DFT results

r2SCAN+rVV10 predicts that In1 S1 Sc2 [P63/mmc] has a mass density of 4.74 g/cc, an E_hull (compound itself excluded from the hull) of 19 meV/atom, a cohesive energy Ec of 4.89 eV per atom and a density of states at the Fermi level of 0.50 per eV per atom. HSE06 predicts that Ho3ScO6 [R-3] has a mass density of 7.63 g/cc and an E_hull (compound itself excluded from the hull) of -7 meV/atom. r2SCAN+rVV10 predicts that Ca3 In4 La1 [R-3m] has a mass density of 5.21 g/cc, an E_hull (compound itself excluded from the hull) of 9 meV/atom, a cohesive energy Ec of 3.28 eV per atom and a density of states at the Fermi level of 0.53 per eV per atom. r²SCAN gives Mn1 Ti1 [Pm-3m] a mass density of 6.13 g/cc, an E_hull (compound itself excluded from the hull) of -14 meV/atom, a cohesive energy Ec of 4.07 eV per atom and a density of states at the Fermi level of 0.90 per eV per atom. r²SCAN predicts that Ag2 Ca3 Ge1 [P-3m1] has a mass density of 4.66 g/cc, an E_hull (compound itself excluded from the hull) of 49 meV/atom, a cohesive energy Ec of 3.10 eV per atom and a density of states at the Fermi level of 0.33 per eV per atom. PBEsol gives In2 Mg1 Ti1 [P4/mmm] a mass density of 6.40 g/cc, an E_hull (compound itself excluded from the hull) of 6 meV/atom and a density of states at the Fermi level of 0.43 per eV per atom. r²SCAN predicts that Al3 Ru1 [P42/mnm] has a mass density of 4.38 g/cc, an E_hull (compound itself excluded from the hull) of 79 meV/atom and a cohesive energy Ec of 4.79 eV per atom. r²SCAN predicts that N4 Ti3 W1 [Pm-3m] has a mass density of 8.28 g/cc, an E_hull (compound itself excluded from the hull) of 139 meV/atom, a cohesive energy Ec of 6.58 eV per atom and a density of states at the Fermi level of 0.49 per eV per atom. r²SCAN predicts that Ga1 Nb3 O9 [Pc] (spin-unpolarized) has a mass density of 5.37 g/cc and a cohesive energy Ec of 6.33 eV per atom. r2SCAN+D4 predicts that LaSb3O9 [Cmcm] has a mass density of 6.30 g/cc and an E_hull (compound itself excluded from the hull) of -57 meV/atom. r2SCAN+D4 gives SiAs4Se4 [P-3m1] a mass density of 5.28 g/cc, an E_hull (compound itself excluded from the hull) of 198 meV/atom and a density of states at the Fermi level of 0.01 per eV per atom. r²SCAN predicts that Hf2GaSi [Amm2] has a mass density of 10.69 g/cc, an E_hull (compound itself excluded from the hull) of 9 meV/atom, a cohesive energy Ec of 5.81 eV per atom and a density of states at the Fermi level of 0.38 per eV per atom. r²SCAN predicts that marcasite-type ruthenium diphosphide [Pnnm] has a mass density of 6.19 g/cc, an E_hull (compound itself excluded from the hull) of -76 meV/atom and a cohesive energy Ec of 5.05 eV per atom. In experiments on RuP2 (Pnnm), the density is 6.256 g/cm³ (loellingite, 298 K). r²SCAN gives K2S3 [Cmc21] a mass density of 2.13 g/cc, an E_hull (compound itself excluded from the hull) of -23 meV/atom and a cohesive energy Ec of 3.06 eV per atom. In the lab, K2S3 (Cmc21) shows a density of 2.102 g/cm³. r²SCAN gives Bi2 Li3 Sc1 [P-3m1] a mass density of 6.33 g/cc, an E_hull (compound itself excluded from the hull) of 13 meV/atom and a density of states at the Fermi level of 0.08 per eV per atom. r²SCAN predicts that Hf4In5Al [P4/m] has a mass density of 10.42 g/cc, an E_hull (compound itself excluded from the hull) of 30 meV/atom, a cohesive energy Ec of 4.37 eV per atom and a density of states at the Fermi level of 0.47 per eV per atom. r²SCAN gives Au1 Ca2 O6 Ta1 [P21/m] a mass density of 7.03 g/cc, an E_hull (compound itself excluded from the hull) of 66 meV/atom and a cohesive energy Ec of 5.77 eV per atom. optB86b-vdW gives S2 Se2 Sn3 [C2/m] a mass density of 5.13 g/cc, an E_hull (compound itself excluded from the hull) of 37 meV/atom and a density of states at the Fermi level of 0.02 per eV per atom. r2SCAN+U predicts that neltnerite (CaMn6SiO12) has a mass density of 4.59 g/cc and an E_hull (compound itself excluded from the hull) of -12 meV/atom. In experiments on it, the density is 4.65 g/cm³ (neltnerite, X-ray cell). r²SCAN gives Ba1 O6 Sb1 Sm1 Sr1 [F-43m] a mass density of 6.44 g/cc and an E_hull (compound itself excluded from the hull) of 39 meV/atom. r²SCAN gives kappa-phase Zr9Mo4O3 a mass density of 7.55 g/cc, an E_hull (compound itself excluded from the hull) of -3 meV/atom, a cohesive energy Ec of 6.32 eV per atom and a density of states at the Fermi level of 0.62 per eV per atom. r²SCAN gives Ca1 O3 [Aea2] a mass density of 3.03 g/cc, an E_hull (compound itself excluded from the hull) of 89 meV/atom and a cohesive energy Ec of 4.19 eV per atom. r²SCAN predicts that O1 Se1 Zr1 [P213] has a mass density of 6.19 g/cc, an E_hull (compound itself excluded from the hull) of 34 meV/atom and a cohesive energy Ec of 6.31 eV per atom. r²SCAN predicts that Cr1 V1 [Pm-3m] has a mass density of 6.70 g/cc, an E_hull (compound itself excluded from the hull) of 29 meV/atom, a cohesive energy Ec of 4.05 eV per atom and a density of states at the Fermi level of 0.96 per eV per atom.